crystal	case	functional	remark	C_Q(²H) [MHz]	quadrupole asymmetry parameter η
amorphous InGaZnO4 of low density (5.24 g/cm³)	H atom (of a hydroxyl; nearest O at 0.981 and 1.69 Å; its O has Ga at 2.02 Å (which has 5 O), In at 2.06 Å (5 O)) at interstitial H (charge +1; as a hydroxyl; nearest metals Ga at 2.5 Å, Ga at 2.6 Å, Zn at 2.6 Å, In at 2.7 Å and Ga at 2.9 Å)	r²SCAN	such values missed their lab check, which had only other elements; a learned potential made the glass	0.233	0.09